Calculated properties

Compound & System & Theory & Remark & Result \\
\hline
gaseous SbH2(NiPr2) & name: (diisopropylamido)dihydridoantimony & ωB97M-V//ωB97X-D3(BJ) & the ion is at best metastable & change in the cation's energy on relaxing from the neutral's geometry -0.51 eV \\
anatase TiO2 with 1 Pb for Ti and 2 Ta for Ti in 16 formula units & lowest arrangement found, stress-free, space group P1, the ideal anatase cell's axes a ≤ b & LDA & not checked against measurements & lattice constant a 3.757 Å; lattice constant b 3.766 Å; lattice constant c 10.075 Å; volume per formula unit 35.64 Å³; largest deviation of a cell angle from 90° 0.3 degrees \\